The (110) surface of MgGa2SiN4 (Pmn21) was studied in r2SCAN (remark: about 0.7 eV more on a face of like energy), where its semilocal ionisation energy equals 5.51 eV and its semilocal electron affinity equals 1.91 eV.

The (0 0 1) face of Ba3O6Sc2 (I4/mmm, No. 139) was studied in r2SCAN, where its semilocal ionisation energy equals 4.02 eV and its semilocal electron affinity equals 1.61 eV.

Within r2SCAN, the (111) surface of antifluorite Mg2Ge (Fm-3m) (atoms: as cut) is found to have a semilocal ionisation energy of 2.94 eV and a semilocal electron affinity of 2.49 eV.

Within r2SCAN+rVV10, the (010) surface of Li3VO4 (Pmn21) (atoms: as cut) is found to have a semilocal ionisation energy of 6.22 eV and a semilocal electron affinity of 1.78 eV.

Within r2SCAN+rVV10, the (11-20) surface of CaZr4(PO4)6 (R-3) is found to have a semilocal ionisation energy of 9.96 eV and a semilocal electron affinity of 4.87 eV.

The (0 0 1) face of Bi3O2Se3 (I4/mmm, No. 139) (atoms: as cut) was studied in r2SCAN+rVV10, where its semilocal ionisation energy equals 4.97 eV and its semilocal electron affinity equals 4.38 eV.

Within r2SCAN+D3, the (0001) face of O9Te4 (R-3, No. 148) is found to have a semilocal ionisation energy of 6.88 eV and a semilocal electron affinity of 4.04 eV.

Within r2SCAN+rVV10, the (1 1 0) face of Ge2O6Zr (P42/mnm, No. 136) is found to have a semilocal ionisation energy of 7.87 eV and a semilocal electron affinity of 4.64 eV.